{"compound": "orthorhombic Mo2N3Ta", "space_group": "Pmm2", "method": "MACE-MPA-0 (machine-learned potential)", "compression modulus [GPa]": 408}
{"compound": "monoclinic InN5Sc2Y2", "space_group": "C2/m", "method": "GGA-PBE", "orientationally averaged effective hole mass (harmonic average) [m_0]": 0.523, "Voigt–Reuss–Hill shear modulus [GPa]": 109.1, "polycrystalline Young's modulus (Hill) [GPa]": 268.9}
{"compound": "Cu3Au-type NiPt3", "system": "Ru_Ni, 1 out of 8", "method": "GGA-PBEsol", "remark": "doubtful", "total spin magnetic moment of the cell [Bohr magnetons]": 8.231}
{"compound": "hexagonal ordered W0.5Mo0.5SeTe", "space_group": "P-6m2", "system": "neutral W_Mo, 24-atom simulation cell, with respect to the elemental phases", "method": "SevenNet-l3i5 (machine-learned potential)", "remark": "doubtful: it includes the strain energy of another functional's geometry", "energy of formation [eV]": 0.61}